r2SCAN on r2SCAN+rVV10 geometries run on α-cristobalite SiO₂(101) surface with 2.4 OSi(CH3)3 and 2.4 OH groups per nm², surface C atom (bonded to 3 H, and to S of the adsorbate; 1.0 Å below the adsorbate-free surface's top heavy atom) beside reacted SF4 (split into CH3F3S (with CH3 from the slab, with no bond to the surface) and F (on Si)), surface coverage 0.61 nm⁻² (remark: one of several forms of this termination; other products may be lower) finished: Bader atomic charge q(C) in the electronic ground state = -0.14 e, Bader charge on C in the core-hole state, including the charge of the hole = -1.16 e